First-principles data

compound; space group; method; result
YAgAl2; R-3m; r²SCAN; "Y 4d electron count per atom (filled states) 2.2; occupied Y 4d band center relative to the Fermi level -1.85 eV; Ag 4d electron count per atom (filled states) 9.7; occupied Ag 4d band center relative to the Fermi level -5.73 eV; Al 3p electron count per atom (filled states) 2.4; occupied Al 3p band center relative to the Fermi level -3.10 eV"
Ti3O5(SO3); P1; r2SCAN+U; "Ti 3d electron count per atom (filled states) 1.9; centre of gravity of the occupied Ti 3d states with respect to the top of the valence band -3.52 eV; S 3p electron count per atom (filled states) 2.1; centre of gravity of the occupied S 3p states with respect to the top of the valence band -5.12 eV; O 2p electron count per atom (filled states) 4.8; centre of gravity of the occupied O 2p states with respect to the top of the valence band -2.96 eV"
Zr2Mn2Sn; Cmmm; r²SCAN; "Zr 4d electron count per atom (filled states) 3.3; occupied Zr 4d band center relative to the Fermi level -1.93 eV; Mn 3d electron count per atom (filled states) 5.6; occupied Mn 3d band center relative to the Fermi level -2.98 eV; Sn 5s electron count per atom (filled states) 1.4; occupied Sn 5s band center relative to the Fermi level -8.07 eV"
C13H16N2O2S; P-1; r2SCAN+rVV10; "C 2p electron count per atom (filled states) 2.7; centre of gravity of the occupied C 2p states with respect to the top of the valence band -5.00 eV; H 1s electron count per atom (filled states) 0.7; centre of gravity of the occupied H 1s states with respect to the top of the valence band -5.44 eV; O 2p electron count per atom (filled states) 4.6; centre of gravity of the occupied O 2p states with respect to the top of the valence band -3.62 eV"
SrCaAg; Pnma; r²SCAN; "Ag 4d electron count per atom (filled states) 9.9; occupied Ag 4d band center relative to the Fermi level -4.96 eV"
ScNi3Ga2; P6/mmm; r²SCAN; "Ga 4p electron count per atom (filled states) 2.6; occupied Ga 4p band center relative to the Fermi level -3.84 eV"
Na3CeBr6; C2; r2SCAN+U; "Ce 5d electron count per atom (filled states) 1.6; Ce 4f electron count per atom (filled states) 1.2; centre of gravity of the occupied Ce 4f states with respect to the top of the valence band -0.18 eV; Br 4p electron count per atom (filled states) 5.5; centre of gravity of the occupied Br 4p states with respect to the top of the valence band -2.30 eV"
YFeRuB2; I-4m2; r²SCAN; "Y 4d electron count per atom (filled states) 2.0; occupied Y 4d band center relative to the Fermi level -3.09 eV; Fe 3d electron count per atom (filled states) 6.6; occupied Fe 3d band center relative to the Fermi level -2.95 eV; Ru 4d electron count per atom (filled states) 7.2; occupied Ru 4d band center relative to the Fermi level -3.29 eV"